| formula | system | method | remark | Ga 2p BE shift vs. mean Ga BE of the defect-free film [eV] |
|---|---|---|---|---|
| low-density a-InGaZnO<sub>4</sub> (ρ = 5.24 g/cm³) | Ga atom (neighbours O at 1.81, 1.85, 1.86 and 1.87 Å; nearest metal Zn at 2.99 Å; 2.36 Å from the defect) at interstitial H (charge +1; as a hydroxyl; nearest metals Ga at 2.4 Å, Zn at 2.4 Å, In at 3.1 Å, Ga at 3.3 Å and Ga at 3.3 Å) | HSE06 ΔSCF on r2SCAN geometries | not checked against measurements; a learned potential made the glass; without the cell's charged background, about 0.2 eV higher per unit of positive charge | -0.03 |